Calculated properties

[r²SCAN] Sc2GaSn3 (I41/amd): magnetization M = 0.00 μB per atom
[r²SCAN] AgIn (Pm-3m): magnetization M = 0.00 μB per atom
[HSE06+D3] trigonal GST147: magnetization M = 0.00 μB per atom
[HSE06] dicopper telluride (Cu2Te) (P-3m1): magnetization M = 0.00 μB per atom
[r²SCANh] monoclinic strontium chromate(VI): magnetization M = 0.00 μB per atom
[r²SCAN] Y3Cu2Al7 (R-3m): magnetization M = 0.00 μB per atom
[r²SCAN] Mg2Pt3O8 (P6_3mc): magnetization M = 0.00 μB per atom
[HSE06] GaAlP2 (P-4m2): magnetization M = 0.00 μB per atom
[r²SCAN] CdSnGeAsP (P1): magnetization M = 0.00 μB per atom
[r²SCAN+rVV10] Pr6MoO12 (R-3) (remark: 4f moments left out): magnetization M = 0.00 μB per atom
[r²SCAN+U] Sr4MnTi3O12 (R-3m): magnetization M = 0.00 μB per atom
[r²SCAN] Mg2IrAl (F-43m): magnetization M = 0.00 μB per atom